rSCAN predicts that Ag2CoCu (P4/mmm, #123) (on the lattice of CoPt2Cu) has a density of states N(E) averaged over approximately E_F ± 0.2 eV of 0.388 states/eV per atom, an electron spin polarization in an energy window around E_F of -38.14 % and a largest local spin magnetic moment μ_spin of 1.966 μ_B.

rev-vdW-DF2 gives Ti2Pt3S4Se6 (P3m1) a ρ of 6.927 g/cc, a nearest-neighbor distance averaged over all atoms of 2.488 angstrom, an a of 3.629 angstrom, a c-axis lattice parameter of 26.97 angstrom and a mean bond length between the Ti site and its 6 nearest neighbours of 2.505 angstrom.

MACE-MPA-0 (machine-learned potential) gives Re3SnS4Te4 (R3m) a bulk modulus B of 25 GPa.

DFT (PBEsol) predicts that Ag5NiSn2 (R3m, #160) has a cell volume per atom of 17.2 Å^3/atom.